compound & symmetry & case & theory & remark & result \\
\hline
Ti2Nb3B6 & Amm2 & - & r2SCAN & - & shear modulus 215 GPa; modulus of elasticity in tension 506 GPa \\
BiInO3 (110) surface & #33 & - & band alignment in G0W0 (on r2SCAN's bands) & about 0.7 eV more on a face of like energy; a learned potential puts a cut that couldn't be used 0.13 J/m² lower & ionization energy (G0W0) 6.43 eV; G0W0 electron affinity 2.04 eV; G0W0 valence band offset (hole barrier) from GaAs at the most stable surface 0.69 eV; G0W0 barrier min(Φe, Φh) for injection from GaAs 0.69 eV \\
orthorhombic CaTiO3 & Pnma & neutral Ti vacancy, Ti-rich & r2SCAN & - & E_f 14.0 eV \\
TbNi3Cu2 & #191 & - & r2SCAN & 4f moments left out & magnetization M 0.0 μB per atom \\
Ca9Sn3O2 & #123 & - & r2SCAN+rVV10 & - & bulk modulus B 50 GPa \\
ScInIrO6 & #150 & - & r2SCAN & - & shear modulus 65 GPa; modulus of elasticity in tension 172 GPa \\
Rb4HgP2 (10-11) surface & #166 & - & r2SCAN & - & surface energy per unit area 0.2 J m⁻² \\
BaHCl3 & #14 & - & r2SCAN+U ΔSCF, scaled to measurement & - & estimated position of the lowest-energy 4f–5d absorption of trivalent cerium 3.87 eV \\
Ba2Si5N8 & #31 & cobalt interstitial (Co_i) & the study of a defect (r2SCAN, against HSE06's band edges) & - & defect formation enthalpy at mid-gap EF under the growth conditions most favourable to the defect 3.25 eV; interstitial formation energy at mid-gap (elemental reference) 3.25 eV \\
Sr2ZnTeO6 & #14 & - & r2SCAN & - & E_f -2.2 eV atom⁻¹ \\
Na3B5O8S & #14 & - & r2SCAN & - & E_f -2.4 eV atom⁻¹ \\
TiCuIn & P63/mmc & - & r2SCAN & - & volume 17 Å^3/atom \\